First-principles data

AgAt4In (I-4), +0.8% biaxial strain parallel to (001) by WC → computed minimum vertical band gap 1.232 eV
GeMn2S4 (I-42m) by TASK → computed minimum vertical band gap 2.734 eV
Hg2Zn4S5Se (R3m), +1% biaxial strain in the (0001) plane by LDA → computed minimum vertical band gap 0.467 eV
In3AlN4 (R3m) by DD-r²SCANH+SOC → computed minimum vertical band gap 1.273 eV
C4N4PtZn (P42/mcm) by HSE06 → computed minimum vertical band gap 5.619 eV
HfO4Zr (Pmn21), +3% uniaxial strain parallel to [100] by HSE06 → computed minimum vertical band gap 4.973 eV
GaIn3N4 (I-42m), +2% biaxial strain parallel to (001) by HSE06 → computed minimum vertical band gap 0.829 eV
S2Se4Sn3 (P-3m1), +4.5% biaxial strain parallel to (0001), zero out-of-plane strain by HSE06+D3 → computed minimum vertical band gap 1.502 eV, E_strained − E_unstrained 42.53 meV per atom, direction-averaged in-plane stress σ_ip (positive for tension) 5.343 GPa